First-principles data

According to r2SCAN + T-matrix and Boltzmann transport, the Na_C defect in 4H-SiC (polytype 4H, h site, charge q = +3, relaxed off-site into a configuration resembling Na_i–V_C, free-carrier scattering omitted, defect density 1e20/cm³) (remark: this method missed its lab check on dopants that give free carriers; the defect's scattering is probably a little low) has an average inverse relaxation time for phonon-defect scattering at 2 THz of 2.3 ns⁻¹, an average inverse relaxation time for phonon-defect scattering at 3 THz of 100 ns⁻¹, an average inverse relaxation time for phonon-defect scattering at 4 THz of 230 ns⁻¹, an average inverse relaxation time for phonon-defect scattering at 6 THz of 56 ns⁻¹, an average inverse relaxation time for phonon-defect scattering at 8 THz of 170 ns⁻¹ and an average inverse relaxation time for phonon-defect scattering at 12 THz of 170 ns⁻¹.